Simulation summary

We ran DFT-r2SCAN on Cu4 Mo1 Pt5 (101) (P4/mmm, no. 123) (slab thickness = 10.9 Å) and found that its mean distance to the nearest neighbour is 2.539 Å, its distance between the film's outermost nuclei is 10.63 Å and its shortest distance between two atoms is 2.397 Å.

We ran DFT (LDA) on Li12 Mg1 Na19 (Fm$\bar{3}$m, no. 225) and found that its density of states within about 0.4 eV of the Fermi level is 0.499 states/eV per atom.

We ran PET-OMat-S (machine-learned potential) on Cr1 Ru2 (10$\bar{1}$0) (P6$_{3}$/mmc, no. 194) (slab thickness = 10.7 Å) and found that its surface energy is 2.61 J/m².

We ran DFT-r2SCAN on a neutral Al-on-Sb antisite (site 3 of 3) in InAl4Sb5 (I-4m2) (30-atom cell) (remark: doubtful: the moment doesn't fit the electron count, so bands are partly filled on this k-mesh) and found that its calculated widest gap near the Fermi level is 0.880 eV and its calculated gap between filled and empty levels is 0.000 eV.

When In incorporated on the Ga sublattice (InGa) in gallium orthotantalate (Pbcn, no. 60) (sublattice concentration 1/8) is calculated with DFT-r2SCAN, the lattice constant a is 4.509 Å, the lattice constant b is 11.68 Å, the lattice constant c is 4.882 Å, the mean distance from the doped site to its 6 nearest neighbours is 2.113 Å and the change in volume per atom is 1.587 %.

When Al4 Cu1 Ni2 (11$\bar{2}$0) (R3m, no. 160) (slab thickness = 5.5 Å) is calculated with vdW-DF2 (remark: doubtful: the k-mesh, or the interpolation on it, may be too coarse), the density of states within about 0.2 eV of the Fermi level is 0.586 states/eV per atom.

When Cu1 Pt3 (110) (P4/mmm, no. 123) (slab thickness = 3.9 Å) is calculated with DFT-PBEsol (remark: doubtful), the density of states within about 0.2 eV of the Fermi level is 1.759 states/eV per atom.

We ran DFT-PBEsol on As2 Pd1 Zr1 (P4/nmm, no. 129) (remark: without LO-TO splitting) and found that its highest zone-center phonon frequency is 226 cm⁻¹.

When Re incorporated on the Mn sublattice (Re$_{Mn}$) in Mn1 Mo1 V2 (P4/mmm, no. 123) (sublattice concentration 1/8) is calculated with SOGGA (remark: doubtful: it includes the strain energy of another functional's geometry), the substitution energy is -0.33 eV.

We ran DFT-HSE06 on Sn substituting for Ti in L12 TiPt3 (Pm-3m) (25% Sn) and found that its density of states within about 0.4 eV of the Fermi level is 0.242 states/eV per atom.

When Hf1 Se6 V1 Zr1 (R3, no. 146) is calculated with r2SCAN+D3(BJ) (remark: doubtful), the density of states within about 0.4 eV of the Fermi level is 0.370 states/eV per atom.

We ran DFT-HSE06 on ordered GaTa$_{0.25}$Nb$_{0.75}$O$_{4}$ (C2, no. 5) and found that its energy of mixing from GaTaO4 and GaNbO4 in the P2/c structure is -0.167 meV/atom.

When La1 Pt2 Zn4 (P4$_{2}$/mnm, no. 136) is calculated with DFT-PBEsol, the volume is 17.2 Å³ per atom.

We ran DFT-PBEsol on Bi2 Sb1 Te4 (Imma, no. 74) and found that its volume is 34.1 Å³ per atom.

We ran DFT-r2SCAN on Sb2 Ti5 Zn1 (101) (I4/mcm, no. 140) (slab thickness = 11.4 Å) and found that its work function is 3.76 eV.

When neutral Sn on the In site (SnIn) (site 1 of 2) in In2 Se4 Sn1 Y1 (P2/m, no. 10) (supercell of 32 atoms) is calculated with DFT-r2SCAN, the mean outward shift of the defect site's first shell of neighbours is 0.001 Å and the largest shift of a host atom is 0.032 Å.

We ran r2SCAN+D3(BJ) on P incorporated on the Se sublattice (PSe) (site 4 of 7) in ordered HfSe$_{1.75}$Te$_{0.25}$ (P3m1, no. 156) (sublattice concentration 1/21) and found that its substitution energy is 2.16 eV.

We ran DFT-r2SCAN on a neutral vacant Ga site (VGa) in Au4 Ga1 Sb2 Sn1 (I4/mmm, no. 139) (supercell size: 32 atoms, reference: pure elements) and found that its formation energy is 0.84 eV.

When a neutral Mg-on-Fe antisite in Mg2Fe3P (R-3m) (24-atom cell, from the pure elements) is calculated with DFT-HSE06 (remark: not the ground state; doubtful: it includes the strain energy of another functional's geometry), the formation energy is 0.44 eV.

We ran DFT-r2SCAN on Zr3TiAs4 (P3m1) and found that its calculated band gap is 0.00 eV.

When Ag2 O4 Si1 Zn1 (I$\bar{4}$, no. 82) is calculated with DFT-r2SCAN, the calculated widest gap near the Fermi level is 0.846 eV and the calculated gap between filled and empty levels is 0.846 eV.

When a neutral vacant Cu site (VCu) (next to 8 Al and 3 Ru) in Al6 Co1 Cu2 Ru1 (P3m1, no. 156) (supercell size: 40 atoms, reference: pure elements) is calculated with DFT-r2SCAN, the formation energy is 1.59 eV.

When neutral interstitial Ir (Ir$_{i}$) in Ca1 Ir3 Ti2 (P4/mmm, no. 123) (supercell of 54 atoms) is calculated with r2SCAN+SOC (remark: doubtful), the density of states within about 0.4 eV of the Fermi level is 0.515 states/eV per atom.

We ran DFT (LDA) on Nb incorporated on the Mg sublattice (NbMg) in magnesium dicarbide (P4$_{2}$/mnm, no. 136) (sublattice concentration 1/16) (remark: doubtful: it includes the strain energy of another functional's geometry) and found that its substitution energy is 1.19 eV.

We ran DFT-r2SCAN on a neutral vacant Ti site (VTi) in Ca1 Mg2 O7 Ti2 (Imm2, no. 44) (supercell of 24 atoms) and found that its mean outward shift of the defect site's first shell of neighbours is 0.103 Å and its largest shift of a host atom is 0.857 Å.

We ran PBEsol+DMFT on Ti incorporated on the vanadium sublattice (Ti$_{V}$) (site 3 of 3) in Ba2 O9 V3 (P2$_{1}$, no. 4) (sublattice concentration 1/6) and found that its largest lasting moment of a d shell in the paramagnet is 1.001 μB and its largest instantaneous moment of a d shell is 1.578 μB.

We ran PBE0 on Gd incorporated on the Hf sublattice (GdHf) in cotunnite hafnium(IV) oxide (doped with 12.5% gadolinium) and found that its calculated gap between filled and empty levels is 0.000 eV.

When Sc substituting for La in MgLa2MoO6 (R-3) (1 in 6) is calculated with DFT-PBEsol, the density of states within about 0.4 eV of the Fermi level is 0.342 states/eV per atom, the spin polarisation near the Fermi level is 90.03 %, the net spin moment of the cell is 6 μB and the largest spin moment on one atom is 1.124 μB.

We ran DFT-r2SCAN on a neutral vacant Ca site (VCa) in Ca2 O4 Pt1 (Cmmm, no. 65) (supercell of 28 atoms) and found that its calculated widest gap near the Fermi level is 1.323 eV and its calculated gap between filled and empty levels is 0.000 eV.

We ran DFT-HSE06 on a neutral vacant Mg site (VMg) (site 1 of 3) in Cd1 Mg3 O7 Zn3 (Cm, no. 8) (supercell of 28 atoms) and found that its calculated gap between filled and empty levels is 0.886 eV and its largest spin moment on one atom is 0.497 μB.

When Bi2 Ca1 O6 Zr1 (R3, no. 146) is calculated with DFT-r2SCAN, the lattice constant a is 5.932 Å and the lattice constant c is 14.88 Å.

When As incorporated on the Si sublattice (AsSi) (site 4 of 11) in C1 Si11 (P3m1, no. 156) (doped with 2.27% arsenic) is calculated with BEEF-vdW, the density of states within about 0.4 eV of the Fermi level is 0.106 states/eV per atom.